Computed values

- NaPt2Se3 (R-3m): PET-OMat-S (machine-learned potential) (remark: without LO-TO splitting) highest Γ-point phonon frequency 220 cm⁻¹
- intermetallic PdAg (Fddd): EAM (force field) volume 15.7 A^3/atom